First-principles data

DFT (r2SCAN) run on hexagonal Ca3(BO3)P (space group P63/mmc, no. 194), temperature: 600 K finished: median mean free path of heat-carrying phonons = 7.2 nm, κ-weighted median phonon speed = 3.5 km/s, median phonon scattering time for heat-carrying modes = 2.1 ps
DFT (r2SCAN) run on iodosodalite (Na4Al3Si3O12I) (remark: signs depend on the cell's orientation) finished: EO coefficient r41 = -0.21 pm/V